| crystal | space group | system | theory | remark | result | experimental value |
|---|---|---|---|---|---|---|
| β-Ge3N4 | - | - | r2SCAN | - | θD from elastic constants 589.0 K | - |
| Nb4WSi5 | R-3m | - | r2SCAN | - | ΔEf -0.07 eV per atom | - |
| luzonite Ga3AlAs4 | P-43m | -1.2% biaxial strain in the (001) plane | HSE06+D3(BJ)-ATM | - | calculated band-gap energy 1.70 eV | Ga0.75Al0.25As (alloy, F-43m): band gap 1.81 eV (film, 300 K, direct, reflectivity) |
| rhombohedral CoMnNi6 | No. 166 | P = 8 GPa | PBEsol | - | a 3.882 angstrom; c-axis lattice parameter 19.00 angstrom; mass per unit volume 9.364 g/cm3; average nearest-neighbour interatomic distance 2.364 angstrom; min. Mn–1NN distance 2.380 angstrom; longest Mn bond length in the first coordination shell 2.381 angstrom | - |
| monoclinic Al2O3 | No. 12 | fixed Ga2O3 cell | PBEsol | - | average nearest-neighbour interatomic distance 1.846 angstrom; average Al-site bond length (first coordination sphere) 1.934 angstrom | - |
| trigonal Al3GaIn2Sb6 | No. 156 | - | r2SCAN | without LO-TO splitting | highest-frequency Γ mode without LO–TO splitting 324 cm-1 | - |
| trigonal AlAs2Ga | No. 156 | - | SevenNet-l3i5+D3(BJ) (machine-learned potential) | - | Hill-averaged shear modulus GH 27.70 GPa; VRH Young's modulus 73.06 GPa; stiffness matrix element C11 105.9 GPa; stiffness matrix element C12 52.01 GPa; stiffness matrix element C13 39.62 GPa; stiffness matrix element C33 131.7 GPa | - |
| AlBN2 | P-6m2 | - | PBE0 | - | calculated Eg (direct) 4.413 eV | - |